With r2SCAN, we obtain for NaAg3Sc4S8 in R-3m (carriers: holes, per-atom: 0.05) a r2SCAN superconducting transition temperature at a doping of 0.05 holes per atom of 3.0 K, a r2SCAN superconducting transition temperature from anisotropic theory with 0.05 holes per atom of 3.0 K, a r2SCAN electron-phonon coupling constant λ at a doping of 0.05 holes per atom of 0.79 and a r2SCAN logarithmically averaged phonon energy ħω_log at a doping of 0.05 holes per atom of 6.6 meV.